First-principles data

With DFT-PBEsol, we obtain for Fe_{i} in beta-silicon nitride (space group P6_3/m, No. 176) (neutral, 2 unpaired electrons) a distance from Fe to N (the 6 nearest N) of 2.46 Å.